| compound | system | method | remark | result |
|---|---|---|---|---|
| CCHCHCHC* dissociation into CHCHC* and CHC* on Ir(100) | - | r2SCAN+rVV10//rev-vdW-DF2 | not checked against measurements | reaction energy (each species adsorbed separately) -0.09 eV |
| the reaction HCOOH* → HCO* + OH* on Mo(321) precovered with 2.4 (Cp) per nm² | 1.67 nm² cell | RPBE//rev-vdW-DF2 | not checked against measurements; the layer rearranges into a lower form than its reference; the layer has a lower arrangement that the search missed | reaction energy (each species adsorbed separately) -1.77 eV |
| otherwise unpassivated Si(001)-(2×1) with Ge in the topmost layer | reaction Ge2H5* → GeH2* + GeH3* (decomposition of an adsorbed fragment; the group's GeH3 moves to a surface Ge atom that is three or more bonds from its site, and its Ge atom bonds to a surface Ge atom that is bonded to its site) at the two atoms of one dimer (Ge-Ge2H5 and Ge-H), in-plane supercell area 2.36 nm² | rev-vdW-DF2//r2SCAN+rVV10 | not checked against measurements; the reference surface relaxed to a lower form | reaction energy (to the product, at the best site found) -0.30 eV |
| the reaction CH3OH* → CH3O* + H* on Ru(0001) precovered with 1.9 (MeCp) per nm² | 1.59 nm² cell | rev-vdW-DF2 | not checked against measurements | reaction energy (each species adsorbed separately) -0.83 eV |
| a-SiO₂ (4.1 OH/nm²) | reaction O-H* + O-InCl2* → (O)2InCl* + HCl (later ligand exchange; following O-H* + InCl3 → O-InCl2* + HCl; the grafted In is bonded to one O and one OH of the surface), A_cell = 1.45 nm² | rev-vdW-DF2//r2SCAN+rVV10 | not checked against measurements; may be largely strain; one patch of a glass that a learned potential made | reaction energy (to the separated products) 1.57 eV; reaction energy (to the adsorbed products, before desorption) 1.31 eV; desorption energy of the gaseous product 0.26 eV |
| hydroxylated monoclinic-phase HfO₂(-111) at 2.3 terminal plus 2.3 bridging OH per nm² | reaction O-H* + O-ZrCl3* → (O)2ZrCl2* + HCl (later ligand exchange; following O-H* + ZrCl4 → O-ZrCl3* + HCl; the grafted Zr is bonded to two O and one OH of the surface), A_cell = 1.31 nm² | HSE06-D3(BJ)//r2SCAN+rVV10 | not checked against measurements | reaction energy (to the separated products) 2.15 eV; reaction energy (to the separated products, at the best site found) 2.05 eV; reaction energy (to the adsorbed products, before desorption) 1.53 eV; desorption energy of the gaseous product 0.62 eV |
| CH₂CCHC(CH₂)O(a) → CH₂C(O)CHCCH(a) + H(a) on RuAl(110)-Al/Ru | - | rev-vdW-DF2 | not checked against measurements | reaction energy (each species adsorbed separately) -0.38 eV |
| AlHF* → AlH* + F* on the Al-terminated NiAl(100) surface | - | r2SCAN+rVV10//rev-vdW-DF2 | this method puts whole depositions too far uphill | reaction energy (each species adsorbed separately) -0.27 eV |
| CH₃CHCHC(CH₃)O* → CH₃CCHC(CH₃)O* + H* on the Al-terminated Ni₂Al₃(10-11) surface | - | optB88-vdW//rev-vdW-DF2 | not checked against measurements | reaction energy (each species adsorbed separately) 0.39 eV |
| SiH₄* → SiH₃* + H* step on Si-terminated NiSi₂(111) at a PF₃ precoverage of 1.7 nm⁻² | slab cell with a surface area of 1.15 nm² | rev-vdW-DF2 | not checked against measurements; an adsorbed state may be short-lived | reaction energy (each species adsorbed separately) -0.80 eV |
| Al(C₂H₅)Cl₂* → Al(C₂H₅)Cl* + Cl* on Al/Cu-terminated η2-CuAl(001) (axes b < c < a) | - | optB88-vdW//rev-vdW-DF2 | this method puts whole depositions too far uphill | reaction energy (each species adsorbed separately) 0.18 eV |
| the reaction AlBr3* → AlBr2* + Br* on Al-terminated D023-ZrAl3(110) | - | r2SCAN+rVV10//rev-vdW-DF2 | this method puts whole depositions too far uphill | reaction energy (each species adsorbed separately) -0.10 eV |
| the reaction Hf(N(CH3)2)4(NH)* → Hf(N(CH3)2)3(NH)* + N(CH3)2* on Hf/N-terminated HfN(100) | - | rev-vdW-DF2 | this method puts whole depositions too far uphill | reaction energy (each species adsorbed separately) -0.26 eV |
| surface-fluorinated α-Al₂O₃(0001), 10.2 F nm⁻² | ligand transfer F* + AlCl(CH3)2 → CH3* + AlFCl(CH3), which hands CH3 to a top Al atom (originally bonded to 2 O and 2 F; already with 2 CH3 in place of as many F), 1.37 nm² slab cell | rev-vdW-DF2//r2SCAN+rVV10 | not checked against measurements; a state may be metastable; the starting surface has a lower form | reaction energy (from the separated reactants to the separated products, in the surface's lowest form found) 1.23 eV |
| surface step SiH₂OC(CF₃)(CHC(CF₃)(O))* → SiHOC(CF₃)(CHC(CF₃)(O))* + H* on the Rh(100) surface | - | rev-vdW-DF2 | not checked against measurements | reaction energy (each species adsorbed separately) -0.96 eV |
| hydroxylated monoclinic ZrO₂ (-111) with a bridging OH density of 4.5 nm⁻² | reaction O-Zr(NEt2)3* + H2O → O-Zr(NEt2)2(OH)* + HNEt2 (co-reactant's ligand exchange; following O-H* + Zr(NEt2)4 → O-Zr(NEt2)3* + HNEt2; the grafted Zr is bonded to two O of the surface), A_cell = 1.33 nm² | rev-vdW-DF2//r2SCAN+rVV10 | not checked against measurements; other bonds change too | reaction energy (from the separated reactants to the separated products) -0.99 eV; reaction energy (from the separated reactants to the adsorbed products, before desorption) -0.84 eV |